Computed values

r2SCAN gives a neutral missing Fe atom in cubic NbFeNiGa intermetallic (F-43m, #216) (32-atom cell, μ_i = μ_i(pure element)) (remark: doubtful) a ΔE_f of 0.3 eV.

r2SCAN predicts that a neutral F interstitial defect in trigonal Cs3RbK2Bi2 intermetallic (P3m1, #156) (32-atom cell, μ_i = μ_i(pure element)) (remark: doubtful) has a ΔE_f of -4.7 eV.

MACE-MPA-0 (machine-learned potential) predicts that neutral antisite Pd on the Ga sublattice in cubic Y2PdGa intermetallic (Fm-3m, #225) (32-atom cell, μ_i = μ_i(pure element)) has a ΔE_f of -0.7 eV.

PBEsol predicts that a neutral B interstitial defect in tetragonal Ta2Pd intermetallic (P4/nmm, #129) (supercell size: 24 atoms, chemical potential limit: Ta-rich) has a ΔE_f of 0.4 eV.

MACE-MPA-0 (machine-learned potential) predicts that a neutral Sr vacancy (site 1 of 2) in Sr3HfNb2O9 (P4/mmm) (30-atom cell, from the pure elements) has a ΔE_f of 2.0 eV.

MACE-MPA-0 (machine-learned potential) gives neutral antisite W on the Fe sublattice in cubic V2WFe intermetallic (Fm-3m, #225) (32-atom cell, μ_i = μ_i(pure element)) a ΔE_f of 0.2 eV.

PET-OMat-S (machine-learned potential) predicts that a neutral B interstitial defect in rhombohedral Be17Ta2 intermetallic (R-3m, #166) (supercell size: 38 atoms, chemical potential limit: Be-rich) has a ΔE_f of 2.0 eV.

r2SCAN predicts that a neutral missing Mg atom (site 2 of 2) in rhombohedral Mg2ScSbO6 (R3, #146) (40-atom cell, μ_i = μ_i(pure element)) has a ΔE_f of 9.6 eV.

PET-OMat-S (machine-learned potential) predicts that a neutral Al self-interstitial in trigonal InAlPSb (P3m1, #156) (36-atom cell, μ_i = μ_i(pure element)) has a ΔE_f of 1.3 eV.

r²SCAN+D3(BJ) predicts that a neutral Ge self-interstitial in trigonal LaGa2Ge2 (lanthanum gallium germanide) (P-3m1, #164) (30-atom cell, μ_i = μ_i(pure element)) (remark: doubtful: it includes the strain energy of another functional's geometry) has a ΔE_f of 1.1 eV.

LDA gives a neutral Ga self-interstitial in trigonal NbGaF6 (niobium gallium fluoride) (P312, #149) (24-atom cell, μ_i = μ_i(pure element)) (remark: doubtful: it includes the strain energy of another functional's geometry) a ΔE_f of 0.8 eV.

r2SCAN predicts that neutral antisite Mn on the Co sublattice in cubic Mn2CoSb (manganese cobalt antimonide) (F-43m, #216) (32-atom cell, μ_i = μ_i(pure element)) (remark: doubtful: the run may have ended in a false, metastable or unconverged electronic or spin state) has a ΔE_f of -0.4 eV.

vdW-DF-cx predicts that a neutral missing In atom (site 3 of 7) in triclinic In7GaPAs7 (P1, #1) (32-atom cell, μ_i = μ_i(pure element)) (remark: doubtful: it includes the strain energy of another functional's geometry) has a ΔE_f of 2.9 eV.

r2SCAN predicts that a neutral single vacancy (site 1 of 2) in dhcp Al (36-atom cell, μ_i = μ_i(pure element)) has a ΔE_f of 0.8 eV.

SCAN predicts that a neutral Mg-on-Cu antisite in MgYNiCu (F-43m) (32-atom cell, from the pure elements) (remark: doubtful: it includes the strain energy of another functional's geometry) has a ΔE_f of 0.6 eV.

r²SCAN+SOC gives a neutral C interstitial defect in tetragonal BaCu2GaS4 (barium copper gallium sulfide) (I-42m, #121) (32-atom cell, μ_i = μ_i(pure element)) (remark: doubtful: it includes the strain energy of another functional's geometry) a ΔE_f of 2.8 eV.